First-principles data

With HSE06, we obtain for nitrogen on the oxygen site near the interface of a-Al$_2$O$_3$ on a-InGaZn$_4$O$_7$ (2.2 Å deep in the a-InGaZn$_4$O$_7$ layer measured from interface 1, bonded to 4 Zn) (remark: one site in one model; a metastable level; the glass itself may hold the carrier; includes a wider rearrangement of the stack; not converged with the cell's size; this method missed its lab check) a (+2/+1) charge transition level above the a-Al$_2$O$_3$ VBM of 1.84 eV and a (+2/+1) charge transition level below the CBM of amorphous Al$_2$O$_3$ of 3.59 eV.
With r²SCAN, we obtain for an O vacancy decorated with NH near the interface of amorphous Al$_2$O$_3$ on amorphous SiO$_2$ (distance from interface 1 into the amorphous Al$_2$O$_3$: 1.2 Å) (remark: one site in one model; a metastable level in HSE06; the glass itself may hold the carrier; the passivant doesn't stay bonded at the defect; the same calculation in HSE06 missed its lab check) a (+2/+1) charge transition level above the a-Al$_2$O$_3$ VBM of 0.32 eV and a (+1/0) charge transition level above the a-Al$_2$O$_3$ VBM of 0.42 eV.